Calculated properties

At the DFT-PBEsol level, Zr2CrAg (P4/mmm) (+2% (001) biaxial strain) (remark: doubtful) shows an E_strain of 4.648 meV/atom. At the SevenNet-0 (machine-learned potential) level, Fe6GaIn (P4/mmm) shows a C44 of 82.96 GPa and a ν (Hill average) of 0.354. At the DFT-PBEsol level, NaTmSe2 (R-3m) shows a length of lattice vector a of 4.074 Å, a unit-cell edge length c of 20.57 Å, a mass density of 5.896 g/cm³ and an average nearest-neighbor distance of 2.868 Å. According to r2SCAN+rVV10, Ga4AlN2As3 (R3m) (at 15 GPa) has a mean density of states in a window of roughly ±0.2 eV centred on EF of 0.065 states/eV per atom. According to HISS+SOC, V3Nb2Al (P4/mmm) has an atomic volume of 15.1 A^3/atom. According to WC, YFe2O6 (P-31m) (remark: doubtful: it includes the strain energy of another functional's geometry) has an enthalpy of formation of -1.95 eV/atom. According to DFT (r2SCAN), Cd4SeTeS2 (Amm2) has a first-shell Se bond distance (max.) of 2.679 Å. According to DFT-PBEsol, Sn7S2Se2Te3 (R-3m) (-1.2% (0001) biaxial strain) has an E_strain of 1.880 meV/atom and a mean in-plane stress (negative in compression) of -0.832 GPa. According to DFT-PBEsol, C4H14Cl2CoN2O6 (P2_1/c) has a net magnetization of 0.10 μ_B/atom. At the DFT-PBEsol level, HfTi3C2N2 (Pmmm) shows a mean density of states in a window of roughly ±0.2 eV centred on EF of 0.284 states/eV per atom. According to optB88-vdW, C4H10Se (P1) (on the lattice of C4H10S) has a hole conductivity effective mass (directional harmonic mean) of 3.120 m₀. According to DFT (LDA), Fe3TlGe2 (P6/mmm) (remark: not the ground state) has a mean density of states in a window of roughly ±0.2 eV centred on EF of 0.811 states/eV per atom, a spin polarization near EF of -54.75 % and a maximum local spin moment of 1.461 μB. At the DFT (r2SCAN) level, Fe9Co2Pt (P4/mmm) shows a net magnetization of 2.43 μ_B/atom. According to DFT-PBEsol, Sc3GaAl4N8 (Cm) has an effective mass of electrons of 0.34 m₀. At the DFT (LDA) level, NaAgI6 (P-1) (-0.75% (001) biaxial strain) shows a calculated electronic band gap of 0.38 eV. At the DFT-PBEsol level, SnCdS2 (P-3m1) shows a mass density of 5.537 g/cm³, an average nearest-neighbor distance of 2.770 Å, a length of lattice vector a of 3.896 Å, a unit-cell edge length c of 6.734 Å and a mean Cd-site bond distance (CN = 12) of 3.224 Å. At the HSE06+D3(BJ) level, C6H8Al2O4 (P-1) ([001] axis strained uniaxially by +2%) shows a calculated smallest valence-to-conduction band gap at the same k-point of 4.373 eV. According to MACE-MPA-0 (machine-learned potential), MnGe4 (Fmmm) has an atomic volume of 17.4 A^3/atom. At the DFT (LDA) level, a sheet of As4S3Te3 (+1.5% biaxial strain in its plane) shows a hole conductivity effective mass (directional harmonic mean) of 0.592 m₀, an E_strain of 2.786 meV/atom and an average in-plane stress (tensile positive) of 1.148 N/m. According to hybrid DFT (HSE06), Hf3ZrP4O2 (Amm2) has a calculated electronic band gap of 0.00 eV. At the hybrid DFT (HSE06) level, LuIn3C3 (P63/mmc) shows an effective mass of electrons of 0.11 m₀. According to DFT (r2SCAN), Ba4SrPbN2Bi2 (Cmmm) has an enthalpy of formation of -0.80 eV/atom. At the DFT (r2SCAN) level, HfTa2TiO8 (P2/m) shows a mass density of 8.411 g/cm³, an average nearest-neighbor distance of 2.006 Å, a length of lattice vector a of 4.791 Å, a cell parameter along the b axis of 3.098 Å, a unit-cell edge length c of 9.529 Å and an angle between the a and c axes of the conventional cell of 90.78 °. At the DFT-PBEsol level, Hf4NiPd7Zn4 (P-43m) (in the Hf4NiPd7Sn4 lattice) shows a mean density of states in a window of roughly ±0.4 eV centred on EF of 0.606 states/eV per atom.